Calculated properties

Mg3ZnO4 (Pm-3m) by PBEsol → calculated smallest direct gap 3.356 eV
rhombohedral Cd4SSe3 (R3m), (0001) biaxial strain, ε = -2% by HISS → calculated smallest direct gap 1.917 eV, strain energy Es 6.824 meV per atom, mean biaxial stress (tension positive) -2.000 GPa
NaZnP (P-6m2) by TASK → calculated smallest direct gap 2.502 eV
Cu2TeF6 (P-31m) by DD-RSH-CAM → calculated smallest direct gap 4.833 eV
GaSbNAs (Pmn21) by HSE06 → calculated smallest direct gap 1.126 eV, hole conductivity effective mass (directional harmonic mean) 0.451 m0
cubic GaIrTiMg (F-43m) by MS2 → calculated smallest direct gap 1.164 eV
orthorhombic SnZn2O4 (Cmmm) by r2SCAN → calculated smallest direct gap 1.408 eV
Ga3Al2P4Sb (R3m) by HSE06 → calculated smallest direct gap 0.733 eV, hole conductivity effective mass (directional harmonic mean) 0.221 m0
trigonal PbSrSO6 (P312) by r²SCAN+rVV10 → calculated smallest direct gap 2.042 eV
orthorhombic InZn2NO2 (Cmc21), constrained to the Zn2GaNO2 lattice by sX-LDA → calculated smallest direct gap 1.841 eV
rhombohedral HgCd3S2Se2 (R3m) by r2SCAN → calculated smallest direct gap 0.609 eV
ZnSiN2 (R-3m), +0.5% uniaxial strain along [11-20] by r2SCAN → calculated smallest direct gap 3.380 eV